Computed values

At the r²SCAN level, Li₂BaMn₂As₃ [Cmc2₁, no. 36] shows a volume of 22.0 Å^3/atom.

According to r²SCAN, HfTa2CAs [Cmcm] has a net magnetic moment μ of 0.00 μB per atom.

At the vdW-DF3-opt2 level, Na₂SnBr₆ [P3̄1m, no. 162] shows a volume of 30.9 Å^3/atom.

At the r2SCAN+rVV10 level, Mn₄Sb₂Se [P4₂/nmc, no. 137] shows a volume of 24.9 Å^3/atom.

At the DD-RSH-CAM with spin-orbit coupling level, Rb₂AgAlC₆ [Pmm2, no. 25] shows a theoretical band-gap energy of 5.36 eV.

According to optB86b-vdW, NaReO₄ [I4̄, no. 82] has a net magnetic moment μ of 0.00 μB per atom.

According to r2SCAN+U, Ba₂NiRuO₆ [C2/m, no. 12] has a volume of 13.5 Å^3/atom.

At the r²SCAN level, ZrVS₂ [P6₃/mmc, no. 194] shows a highest magnetic moment on any atom of 2.17 μB, a net magnetization of 0.00 T, a Fermi-level spin polarization magnitude of 0.0 % and a lowest energy among non-FM spin configurations, referenced to FM of -199.9 meV per magnetic atom.

According to r2SCAN+rVV10, Cs2Se2 [P-62m] has an E_f of -1.15 eV/atom.

At the r²SCAN level, LaIr₃PbB [P6/mmm, no. 191] shows a theoretical band-gap energy of 0.00 eV.

At the G0W0@r2SCAN, before the exciton level, NbO(PO₄) [C2, no. 5] shows a theoretical G0W0 band gap without excitonic effects of 5.32 eV.

According to r2SCAN+rVV10, Si₂O₃Br₂ [R3, no. 146] has an E_f of -2.24 eV/atom.